First-principles data

Fe2MnAl [No. 123] was studied in r²SCAN, where its width of the energy range where the principal components of Re ε differ in sign equals 0.00 eV and its absorptive part ε2 of the interband dielectric function averaged from 800 to 2500 nm equals 43.
Within r²SCAN, SrNi2Sn2 [No. 12] is found to have a L* value of 74, a color coordinate a* of 2, a CIE 1976 b* coordinate of 11 and a chroma C* of 11.
Within r²SCAN, PtGe4 [No. 125] is found to have a resistivity–mean free path product along the worst axis of 13.6 ×10⁻¹⁶ Ω m².
Within r²SCAN+rVV10, VSbO2F6 [No. 2] is found to have a shear modulus G of 14.7 GPa, a Young's modulus E of 34.1 GPa, a Poisson ratio of 0.16, a ρ of 4.13 g cm⁻³, a B of 15.9 GPa and a Ranganathan–Ostoja-Starzewski anisotropy index of 1.0.